Computed values

SiS2-type BeCl2, missing Be atom (v_{Be}) by HSE06 hybrid DFT → (1+/0) charge transition level above the VBM 0.22 eV, (1+/0) charge transition level below the CBM 7.63 eV, (0/1-) charge transition level above the VBM 2.95 eV, (0/1-) charge transition level below the CBM 4.90 eV, (1-/2-) charge transition level above the VBM 3.40 eV, (1-/2-) charge transition level below the CBM 4.45 eV
zinc-blende BN in No. 216, Ni_{i} diffusion, q = 0 by HSE06 hybrid DFT → barrier to long-range migration in three dimensions 1.22 eV
Cu3Ga3Te4Se2 in No. 5, substitutional N impurity at the Se site (N_{Se}), site 4c at 0.16 0.75 0.66, in the growth that favours it most by r²SCAN+rVV10 with HSE06 band edges → E_f(q = 0, E_F = E_VBM) 2.41 eV, E_f(q = -1, E_F = E_VBM) 2.44 eV
A15 Ta3Sb, (211) face, top layer Ta, then TaSb by r2SCAN meta-GGA → work function Φ 3.8 eV